When Ti2Br3Cl5 in #1 is calculated with vdW-DF-cx, the enthalpy of mixing ΔH_mix from the P2/c end members TiCl4 and TiBr4 is 3.781 meV atom⁻¹.

When TiBr3Cl in P2 is calculated with PET-MAD-S 1.6+D3(BJ) (machine-learned potential), the enthalpy of mixing ΔH_mix from the P2/c end members TiCl4 and TiBr4 is -2.280 meV atom⁻¹.